TcAl2 (P6222)
functional: GGA-PBEsol
room-temperature resistivity: 50 uOhm cm

orthorhombic Sr$_{4}$Sn$_{2}$Se$_{9}$ (#55)
functional: r2SCAN+rVV10
calculated bandgap energy: 1.1 eV

Ti2VC3 (Immm)
functional: r2SCAN meta-GGA
net magnetization: 0.0 Bohr magnetons per atom

ilmenite-type LiTaO3 (R-3)
functional: r2SCAN+U
net magnetization: 0.0 Bohr magnetons per atom